Calculated properties

Within hybrid DFT (HSE06), an Au-for-Zn substitution (site 2 of 6) in MgSe₅Te₂Zn₆ (space group R3m, rhombohedral) (1 of 18 replaced) (remark: doubtful: it includes the strain energy of another functional's geometry) is found to have a substitution energy of 1.65 eV.
A Ta-for-Ti substitution (3-fold site) in Al₂C₃Hf₂Ti₃ (space group R3̄m, rhombohedral) (1 of 12 replaced) was studied in r2SCAN+SOC (remark: doubtful: it includes the strain energy of another functional's geometry), where its substitution energy equals 0.11 eV.
Within r2SCAN+D3(BJ)-ATM, In substituting for Ga (site 1 of 4) in Ga4PSb3 (space group R3m) (1 in 16) is found to have a substitution energy of 0.41 eV.
Within r2SCAN+SOC, a Pb-for-Ti substitution in Rh₃Ti (space group Pm3̄m, cubic) (1 of 8 replaced) is found to have a substitution energy of 2.90 eV.
Within r2SCAN+SOC, a P-for-As substitution (site 1 of 3) in Al₅As₃Sb₂ (space group R3m, rhombohedral) (1 of 21 replaced) (remark: doubtful: it includes the strain energy of another functional's geometry) is found to have a substitution energy of -0.07 eV.
Within DFT (r2SCAN), a Ge-for-B substitution in BCa₃O₃P (space group P6₃/mmc, hexagonal) (1 of 6 replaced) is found to have a substitution energy of 4.55 eV.
A Sb-for-Te substitution (site 2 of 2) in Mo₂SSe₂Te (space group Cm, monoclinic) (1 of 4 replaced) was studied in r2SCAN+rVV10+SOC (remark: doubtful: it includes the strain energy of another functional's geometry), where its substitution energy equals 1.24 eV.
Sb substituting for Sn in AgSn2Bi (space group P21/m) (1 in 12) was studied in PET-OMat-S (machine-learned potential), where its substitution energy equals 0.14 eV.
A Cl-for-O substitution in Ca₆Mg₂O (space group Fm3̄m, cubic) (1 of 4 replaced) was studied in DFT (r2SCAN), where its substitution energy equals 2.69 eV.
A Te-for-S substitution (next to 3 Hf) in HfS₂Se₂Ta (space group P3m1, trigonal) (1 of 8 replaced) was studied in r2SCAN+D3(BJ), where its substitution energy equals 1.70 eV.
Within MACE-MPA-0 (machine-learned potential), Mo substituting for Ga in chalcopyrite CuGaTe2 (space group I-42d) (1 in 10) is found to have a substitution energy of 2.46 eV.
A Co-for-Ni substitution in NiRhSi₂ (space group P4mm, tetragonal) (1 of 8 replaced) was studied in MACE-MPA-0 (machine-learned potential), where its substitution energy equals 0.11 eV.